DFT results

| formula | case | method | remark | result |
|---|---|---|---|---|
| gas-phase reaction TeBr2 + NH3 → TeBr(NH2) + HBr | - | PBE0-D3(BJ) | not checked against measurements; the barrier from the reactants' complex may be much higher | enthalpy of activation, ΔH‡, at T = 298 K for a single step, with separated reactants as the zero of enthalpy 97.7 kJ mol⁻¹; activation entropy ΔS‡ at 298 K and 1 bar, elementary step, referenced to the isolated reactants -145 J/(mol K) |
| gas-phase reaction SeH(vinyl) → Se + C2H4 | - | r2SCAN-D4//PBE0-D3(BJ) | not checked against measurements; the saddle lies below the separated products; the products need a change of spin | single-step enthalpy barrier at 298 K 162.7 kJ mol⁻¹ |
| gas-phase reaction MoH2Cp2 + SiH3OSiOSiH3 → MoH(SiH(OSiH3)2)Cp2 | second reactant: a molecular model of a twofold Si, which is a silylene; surface modeled: silica | PBE0-D3(BJ)//ωB97X-D3(BJ) | not checked against measurements | ΔH‡(298 K) relative to separated reactants on the singlet surface -14.1 kJ mol⁻¹ |
| gas-phase reaction CF3CHCHC(CF3)O → CF2CCHC(CF3)O + HF | - | rev-vdW-DF2//PBE0-D3(BJ) | the same calculation in ωB97M-V missed its lab check on main-group barriers | single-step activation enthalpy at 298 K 270.3 kJ mol⁻¹ |